Formula, Case, Method, Remark, Result
"hydroxylated monoclinic ZrO2(-111), with 2.3 terminal OH, 2.3 bridging OH and 2.3 H2O per nm²", "reaction O-H* + Zr(NMe2)4 → O-Zr(NMe2)3* + HNMe2 (first ligand exchange), 1.33 nm² cell", RPBE//r2SCAN+rVV10, not checked against measurements; other bonds change too, "adsorption energy before reaction (negative if bound) 1.28 eV; ΔE_rxn from the separated reactants to the separated products 0.53 eV; reaction energy to the adsorbed product state, referenced to the separated reactants, before desorption 1.26 eV"
bare Pt(111) surface, "reaction MoCl5 → MoCl4* + Cl* (dissociative adsorption), surface cell area 1.07 nm²", RPBE//r2SCAN+rVV10, not checked against measurements; its electronic state is in doubt, adsorption energy before reaction (negative if bound) -0.42 eV; product energy referenced to the separated reactants -0.41 eV
OH-terminated α-cristobalite SiO2(101) with 4.9 OH nm⁻² as single silanols, "reaction O-H* + SnI4 → O-SnI3* + HI (first ligand exchange), 1.63 nm² surface cell", HSE06-D3(BJ)//r2SCAN+rVV10, not checked against measurements, reactant adsorption energy (negative if bound) -0.97 eV; ΔE_rxn (separated reactants → separated products) 0.32 eV; ΔE_rxn from separated reactants to products still adsorbed on the surface -0.14 eV; desorption energy of the gaseous byproduct 0.46 eV
2×1-reconstructed Ge(100) with each dimer atom terminated by one H, "reaction Ge-H* + TiCl4 → Ge-Cl* + TiHCl3 (ligand's swap with surface hydrogen), surface cell area 1.28 nm²", rev-vdW-DF2//r2SCAN+rVV10, not checked against measurements, "adsorption energy before reaction (negative if bound) -0.35 eV; ΔE_rxn from the separated reactants to the separated products 1.09 eV; reaction energy to the adsorbed product state, referenced to the separated reactants, before desorption 0.61 eV; desorption energy E_des (gaseous product) 0.48 eV"
bare zinc-blende ZnS(110), "etch step CCl4(g) → CCl3 (near the surface, with no covalent bond to it) + Cl (on 1 Zn), where the CCl3 is held as a cation (CCl4 breaking its C-Cl bond), surface unit cell of 1.22 nm²", r2SCAN+rVV10, not checked against measurements, "adsorption energy before reaction (negative if bound) -0.52 eV; energy of reaction, separated reactants to product 0.41 eV"
β-Si3N4(0001) functionalized with 6.0 NH2 and 6.0 NH per square nanometer, "reaction N-SiH2(NHtBu)* + H → N-SiH2* + tBuNH2 (ligand's removal by a hydrogen atom; following N-H* + SiH2(NHtBu)2 → N-SiH2(NHtBu)* + tBuNH2; the grafted Si is bonded to one NH of the surface), 1.50 nm² surface cell", RPBE//r2SCAN+rVV10, not checked against measurements; no other adsorption site was searched, reactant adsorption energy (negative if bound) 0.11 eV
hydroxylated α-Al2O3(0001) with 15.3 bridging OH per nm², "reaction O-H* + Ti(C5Me5)(OMe)3 → O-Ti(C5Me5)(OMe)2* + MeOH (first ligand exchange), 1.37 nm² surface cell", rev-vdW-DF2//r2SCAN+rVV10, not checked against measurements, reactant adsorption energy (negative if bound) -0.96 eV; energy of reaction ΔEr at the most favourable site studied (reactants and products both separated) -0.01 eV
"otherwise H-covered Si(001)-2×1, with its top three layers of Ge", "reaction B2H6(g) → BH3* + BH3(g) (dissociative adsorption) at the two atoms of one dimer (bare Ge and bare Ge), 2.36 nm² cell", r2SCAN+rVV10, not checked against measurements, "adsorption energy before reaction (negative if bound) -0.31 eV; ΔE_rxn from the separated reactants to the separated products 1.05 eV; energy of reaction from isolated reactants to isolated products, at the best site identified 0.64 eV"
"non-crystalline Si2N2O with functional groups at areal densities of 1.7 nm⁻² (NH2), 3.4 nm⁻² (OH) and 3.4 nm⁻² (NH)", "etch step (*N)(*O)2Si(NH2) + HF(g) → (*N)(*O)SiF(NH2) + *OH (HF breaking the Si-O back bond, with a neighbouring group of the surface as the proton's relay), reacting Si: initial d(Si-O) = 1.63, 1.64 Å, d(Si-N) = 1.71, 1.72 Å, 1.63 Å bond broken, 1.18 nm² supercell", RPBE//r2SCAN+rVV10, "not checked against measurements; one patch of a glass that a learned potential made; one site of one small amorphous model; the surface is metastable, as it has a lower form", "reactant adsorption energy (negative if bound) -0.61 eV; ΔE_rxn (separated reactants → product, best site found) -0.09 eV"
amorphous HfO2 surface with an F coverage of 6.7 nm⁻², "ligand transfer F* + BBr3 → Br* + BFBr2, which hands Br to a top Hf atom (originally bonded to 5 F and 1 O), surface unit cell of 1.19 nm²", RPBE//r2SCAN+rVV10, "not checked against measurements; one patch of a glass that a learned potential made; the surface is metastable, as it has a lower form", "adsorption energy before reaction (negative if bound) 0.34 eV; ΔE_rxn (separated reactants → separated products) -0.29 eV; reaction energy to the adsorbed products, referenced to the separated reactants, excluding desorption 0.25 eV; desorption energy of the product molecule -0.54 eV"
bare Co(0001) surface, "reaction B2H6 → H* + B2H5* (dissociative adsorption), surface cell area 0.84 nm²", r2SCAN+rVV10, not checked against measurements, adsorption energy before reaction (negative if bound) -0.94 eV; product energy referenced to the separated reactants -1.58 eV
bare GaSb(110) surface, "reaction CCl4(g) → CCl3* + Cl* (dissociative adsorption; CCl3 goes to the Sb atom and Cl to the Ga atom) at two bonded surface atoms (bare Ga and bare Sb), surface cell area 1.58 nm²", r2SCAN+rVV10, not checked against measurements, adsorption energy before reaction (negative if bound) -0.43 eV; product energy referenced to the separated reactants -2.11 eV